First-principles data

Calculations on a neutral vacant Al site (Va_Al) in rhombohedral Al₄C₃ (Al-rich conditions) with r²SCAN+rVV10 yield a ΔEf of 4.2 eV.
Calculations on a neutral vacant Te site (Va_Te) in tetragonal MnMgTe₂ (P-4m2) (Te-rich conditions) with r²SCAN+rVV10 yield a ΔEf of 3.9 eV.